Computed values

1. intermetallic Nb4MoMn (space group P4/mmm, #123): r2SCAN shortest Nb–Mn distance 2.69 Å, shortest Nb–Mo distance 2.76 Å
2. strontium palladium gallium oxide Sr3PdGa10O20 (space group C2/m, #12): r2SCAN linear pressure coefficient of E_g -18.8 meV/GPa, calculated band-gap deformation potential dE_g/d ln V 1.99 eV, calculated direct band gap deformation potential ∂E_g,dir/∂ln V 2.19 eV, modulus of hydrostatic compression 106 GPa
3. C8H10N16O5 (space group C2/c, #15): r2SCAN+rVV10 occupation n_2p per C atom 2.3, centre of gravity of the occupied C 2p states with respect to the top of the valence band -6.21 eV, occupation n_1s per H atom 0.4, centre of gravity of the occupied H 1s states with respect to the top of the valence band -7.54 eV, occupation n_2p per O atom 4.5, centre of gravity of the occupied O 2p states with respect to the top of the valence band -3.50 eV
4. intermetallic Hf3MnFe2 (space group P4/mmm, #123): r2SCAN density of electronic states at ε_F 0.67 per eV per atom
5. CsAtO3 (space group R3m): r2SCAN electric field gradient V_zz at Cs 0.84 ×10²¹ V/m², cesium electric field gradient (EFG) asymmetry parameter 0.00, abs(C_Q) for Cs 0.069 MHz, highest nuclear quadrupole resonance frequency of cesium 0.015 MHz, electric field gradient V_zz at At -73.0 ×10²¹ V/m², astatine electric field gradient (EFG) asymmetry parameter 0.00
6. Ba8CoTi3Si8O32 (space group P4, #75): r2SCAN+U ⟨q_Bader⟩(Ba) 1.67 e, ⟨q_Bader⟩(Co) 1.84 e, ⟨q_Bader⟩(Ti) 2.33 e, ⟨q_Bader⟩(Si) 3.31 e, ⟨q_Bader⟩(O) -1.52 e
7. intermetallic Sr2Pt4AgZn3 (space group P-4m2, #115): r2SCAN optical reflectivity R at 450 nm 52 %, optical reflectivity R at 550 nm 56 %, optical reflectivity R at 633 nm 57 %, optical reflectivity R at 650 nm 59 %
8. TlRuTeO6 (space group P312, #149): r2SCAN electron eff. mass (ab plane) 1.9 m0
9. indium oxide In3O4 (space group Fd-3m, #227): HSE06 calculated band gap including spin-orbit coupling 0.00 eV
10. intermetallic Co2ZnSn (space group Fm-3m, #225): r2SCAN net magnetic moment μ 0.00 μB per atom
11. thallium manganese tin chloride Tl2MnSnCl6 (space group R-3, #148): r2SCAN+U+rVV10 electric field gradient V_zz at Sn 2.57 ×10²¹ V/m², tin electric field gradient (EFG) asymmetry parameter 0.06, electric field gradient V_zz at Cl 7.90 ×10²¹ V/m², chlorine electric field gradient (EFG) asymmetry parameter 0.05, abs(C_Q) for Cl 15.6 MHz, highest nuclear quadrupole resonance frequency of chlorine 7.81 MHz
12. K2BaPuBr8 (space group P2/m): r2SCAN+U abs(C_Q) for Ba 76.0 MHz, highest nuclear quadrupole resonance frequency of barium 41.6 MHz
13. intermetallic NbMnCoIr (space group Pmmm, #47): r2SCAN density of electronic states at ε_F 0.45 per eV per atom
14. francium americium chloride FrAmCl6 (space group R-3m, #166): r2SCAN+rVV10 Am-projected spin moment magnitude from a calculation with spin-orbit coupling 4.45 Bohr magnetons
15. SrAu4Sn6 (space group I-42m): r2SCAN ⟨q_Bader⟩(Sr) 1.46 e, ⟨q_Bader⟩(Au) -0.98 e, ⟨q_Bader⟩(Sn) 0.41 e
16. Pu4PI5 (space group C2/m): r2SCAN+U electric field gradient V_zz at P 0.48 ×10²¹ V/m², phosphorus electric field gradient (EFG) asymmetry parameter 0.71
17. FeSiP6 (space group C2/m): r2SCAN cell volume per atom 15.4 Å³/atom
18. intermetallic YHf2Co9 (space group R-3m, #166): r2SCAN ⟨q_Bader⟩(Y) 1.64 e, ⟨q_Bader⟩(Hf) 1.46 e, ⟨q_Bader⟩(Co) -0.51 e
19. C15H14BrMnN2O3S (space group P-1, #2): r2SCAN+rVV10 shifted to the HSE06 gap threshold energy for direct absorption of 1 per micrometer 3.69 eV, calculated onset energy in excess of the band gap E_g 0.04 eV, threshold energy for direct absorption of 10 per micrometer 3.95 eV, α_direct at λ = 589 nm 0.00 per μm, theoretical maximum power conversion efficiency of a 0.5 μm thick solar cell from direct absorption 0.6 %
20. chromium manganese boride CrMn2B6 (space group Immm, #71): r2SCAN electric field gradient V_zz at Cr 1.53 ×10²¹ V/m², chromium electric field gradient (EFG) asymmetry parameter 0.32, abs(C_Q) for Cr 5.54 MHz, highest nuclear quadrupole resonance frequency of chromium 2.82 MHz, electric field gradient V_zz at Mn 6.98 ×10²¹ V/m², manganese electric field gradient (EFG) asymmetry parameter 0.94
21. tungsten iron boride WFeB (space group Pnma, #62): r2SCAN density of electronic states at ε_F 0.57 per eV per atom
22. Ba3Fe3TaSi2O14 (space group P321, #150): r2SCAN+U bulk modulus B 93 GPa
23. sodium thallium telluride NaTlTe2 (space group P-6m2, #187): r2SCAN+rVV10 density of electronic states at ε_F 0.013 per eV per atom
24. silver copper oxide AgCuO2 (space group P2_1/c, #14): r2SCAN bulk modulus divided by modulus of rigidity 3.11, longitudinal wave speed c_L 4.44 km s⁻¹, shear sound velocity 2.11 km s⁻¹, Debye sound velocity v_D 2.37 km s⁻¹, Debye temperature θ_D 312 K, minimum lattice thermal conductivity 0.94 W/m-K
25. copper zinc gold oxide CuZnAuO4 (space group Imma, #74): r2SCAN+SOC spin splitting of the valence band 0.00 meV, spin-splitting parameter α of the valence band 0.00 eV Å, energy separation of the spin-split conduction bands 0.00 meV, spin-splitting parameter α of the conduction band 0.00 eV Å
26. potassium holmium protactinium sulfide K2Ho2PaS6 (space group C2/m, #12): r2SCAN+rVV10 cell volume per atom 27.8 Å³/atom
27. lanthanum palladium tin antimonide La2Pd4SnSb3 (space group P-4m2, #115): r2SCAN occupation n_5s per Sn atom 1.5, DOS-weighted average of E − E_F over occupied Sn 5s states -7.44 eV, occupation n_5p per Sn atom 2.6, DOS-weighted average of E − E_F over occupied Sn 5p states -3.28 eV, occupation n_5s per Sb atom 1.5, DOS-weighted average of E − E_F over occupied Sb 5s states -9.99 eV
28. strontium nickel ruthenium phosphide SrNiRuP2 (space group I-4m2, #119): r2SCAN ΔE_f -0.91 eV atom⁻¹
29. intermetallic Sc2RuGa2 (space group C2/m, #12): r2SCAN imaginary part of the interband dielectric function at 3 eV 15, imaginary part of the interband dielectric function at 5 eV 8.5
30. La2MnRh2 (space group Immm): r2SCAN shortest Mn–Rh distance 2.61 Å, shortest La–Rh distance 3.02 Å
31. zirconium rhodium aluminum germanide Zr3RhAl3Ge2 (space group P-62m, #189): r2SCAN imaginary part of the interband dielectric function at 0.5 eV 54, imaginary part of the interband dielectric function at 0.75 eV 37, imaginary part of the interband dielectric function at 1 eV 29, imaginary part of the interband dielectric function at 1.25 eV 20, imaginary part of the interband dielectric function at 1.5 eV 21, imaginary part of the interband dielectric function at 2 eV 22
32. intermetallic ScTaIr2 (space group Pm, #6): r2SCAN bare plasma frequency ω_pl 4.60 eV, rms Fermi velocity ⟨v_F²⟩^(1/2) 5.21 ×10⁵ m/s, bulk resistivity × electron mean free path 12.7 ×10⁻¹⁶ Ω m², smallest intraband plasma frequency 3.92 eV, largest intraband plasma frequency 4.98 eV, ρλ along the most favorable axis 11.1 ×10⁻¹⁶ Ω m²